Computed values

* iron(III) iodide (space group #193): DFT (LDA) near-Fermi-level density of states (DOS, window half-width ≈ 0.2 eV) 0.980 states/eV per atom, near-E_F spin polarization -70.30 %, highest spin magnetic moment among all atomic sites 1.103 μB
* Rb3LiGe4 (space group Pnma), on the lattice of K3LiGe4: DFT-PBEsol average nearest-neighbor distance 2.882 Å, average Rb-site bond length (first coordination sphere) 3.787 Å
* CGePbSe (space group #160): rev-vdW-DF2 near-Fermi-level density of states (DOS, window half-width ≈ 0.2 eV) 0.363 states/eV per atom, avg. Fermi velocity v_F 7.745 10⁵ m/s
* PtAgCu4 (space group Cm): DFT-PBE mass density 11.30 g/cm^3, average nearest-neighbor distance 2.579 Å, cell length a 8.543 Å, b lattice parameter 3.824 Å, cell parameter along the c axis 5.327 Å, interaxial angle β in the conventional cell 109.8 °